When gaseous CFClBrI⁺ (doublet, cation of: bromochlorofluoroiodomethane) is calculated with ωB97X-D3(BJ), the bond angle ∠(Br–C–I) is 90 deg, the bond angle ∠(Cl–C–F) is 113 deg, the bond angle ∠(Cl–C–I) is 115 deg and the bond angle ∠(F–C–I) is 111 deg.